Calculated properties

* oxygen-vacancy–fluorine complex near the interface of SiO2-capped polar GaN, amorphous SiO2 on GaN(0001) (Ga face), interface no. 1, 1.2 Å from the interface into the SiO2: r2SCAN meta-GGA (remark: one site in one model; not checked against measurements) F binding energy, E_F at the top of the GaN valence band, reference interstitial F 4.2 Å into amorphous SiO2, positive when bound 2.96 eV, E_B for F relative to F_i 4.2 Å into a-SiO2 (E_F at GaN midgap, E_B > 0 bound) 2.96 eV, E_bind(F) referenced to F interstitial 4.2 Å deep in a-SiO2, E_F = E_C of GaN, positive for binding 1.57 eV